Computed values

Q: What does r²SCAN give for substitutional O on the As site at the Ga-core 90° Shockley partial in gallium(III) arsenide [F-43m] (Burgers vector 1/6⟨112⟩, line along ⟨110⟩, glide plane (111), core structure: glide set, with the double-period reconstruction, one defect per 16.0 Å of line) (remark: this method missed its lab check in Si; includes the potential of a charged line, which depends on the cell)?
A: The defect–dislocation binding energy for q = +1, positive for attraction is 1.19 eV and the defect–dislocation binding energy for q = -1, positive for attraction is 1.11 eV.

Q: What does r²SCAN give for interstitial Zn at the 90° Shockley partial in Si [Fd-3m] (Burgers vector 1/6⟨112⟩, line along ⟨110⟩, glide plane (111), core structure: glide set, with the double-period reconstruction, one defect per 15.4 Å of line) (remark: this method missed its lab check)?
A: The segregation energy to the dislocation with E_F at VBM + 0.07 eV, sign chosen so that positive means attraction is 0.75 eV and the segregation energy to the dislocation with E_F at VBM + 0.59 eV, sign chosen so that positive means attraction is 1.08 eV.

Task: estimate the r²SCAN result for Mg substituting for Ga at a mixed (a+c) threading dislocation in gallium(III) nitride [P63mc] (b = (1/3)⟨11-23⟩, u = [0001], gliding on (1-100), lowest-energy core of those found, linear defect density 1/(10.4 Å)) (remark: this method missed its lab check in Si; may not be converged with the cell's size; an atom probe ranks the edge and mixed cores the other way).
Answer: defect–dislocation binding energy for q = -1, positive for attraction 0.94 eV and defect–dislocation binding energy for q = 0, positive for attraction 1.65 eV

Task: estimate the r²SCAN result for F_C at the C core of the basal-plane 90° Shockley partial dislocation in silicon carbide [P63mc] (4H polytype, Burgers vector 1/3⟨1-100⟩, line along ⟨11-20⟩, glide plane (0001), core structure: glide set, with the double-period reconstruction, one defect per 12.3 Å of line) (remark: this method missed its lab check in Si).
Answer: segregation energy to the dislocation with E_F at VBM + 0.48 eV, sign chosen so that positive means attraction 3.23 eV and segregation energy to the dislocation with E_F at VBM + 2.4 eV, sign chosen so that positive means attraction 4.34 eV

Q: What does r2SCAN on PBEsol geometries give for interstitial Mo at the 1/2⟨111⟩ 71° mixed dislocation in Mo [Im-3m] (Burgers vector 1/2⟨111⟩, line along ⟨111⟩, glide plane (110), one defect per 8.1 Å of line) (remark: this method missed its lab check in other metals; may not be converged with the cell's size)?
A: The binding energy to the dislocation (positive = attractive) is 6.92 eV.